| Formula | Symmetry | System | Method | Remark | Result |
|---|---|---|---|---|---|
| BiGaS3 | P2_1/m | - | HSE06 hybrid DFT | - | formation energy -0.5 eV per atom |
| MgN2Zr | R-3m | (0001) biaxial strain, ε = +1% | DFT (PBEsol) | - | E_strained − E_unstrained 3.342 meV atom⁻¹; mean in-plane stress (negative in compression) 4.886 GPa |
| K2PtS2 | Cmc2_1 | pressurized to 1 GPa | DD-r²SCANH | - | computed minimum direct band gap 3.478 eV |
| La2Au3Ag | Pmm2 | - | MACE-MPA-0 (machine-learned potential) | - | average volume per atom 25 Å³ per atom |
| AgSr2Zn | P4/mmm | - | MACE-MPA-0 (machine-learned potential) | - | B0 25 GPa |
| Ag2MnSnTe4 | I-42m | - | r²SCAN+rVV10 | - | average volume per atom 32 Å³ per atom |
| Cs2I6LiY | Fm-3m | - | HSE06 hybrid DFT | - | computed bandgap energy 4.0 eV |
| BaAg2TiF8 | P2/m | -1.5% biaxial strain in the (100) plane | r2SCAN meta-GGA | doubtful: two programs disagree under PBEsol | shortest Ba–neighbor distance in the first coordination shell 2.620 angstrom; longest Ba bond length in the first coordination shell 2.706 angstrom |